First-principles data

Calculations on the La_Zr–V_O center in monoclinic zirconia (S = 1/2 center of charge 0 and roughly C1 symmetry, on the O site coordinated by 3 Zr at 2.09 Å on average) with r2SCAN on HSE06 geometries yield a total spin population on the La atoms of 0.19 electrons, a total spin population on the O atoms of 0.29 electrons and a total spin population on the Zr atoms of 0.52 electrons.
With r2SCAN on HSE06 geometries, we obtain for the Si_La–Zr_La center in hexagonal lanthanum oxide (net charge +1, electron spin 1/2, roughly Cs local symmetry) (remark: this charge is never the stable one) a total spin population on the La atoms of 0.16 electrons, a total spin population on the O atoms of 0.33 electrons, a total spin population on the Si atoms of 0.01 electrons and a total spin population on the Zr atoms of 0.50 electrons.
With DFT-HSE06, we obtain for the La_Zr–V_O center in zircon (ZrSiO4) (charge state +2, total spin 1/2, approximate point group C1) (remark: the defect's images may have set the spin's place) a total spin population on the La atoms of 0.00 electrons, a total spin population on the O atoms of 1.03 electrons, a total spin population on the Si atoms of -0.01 electrons and a total spin population on the Zr atoms of -0.02 electrons.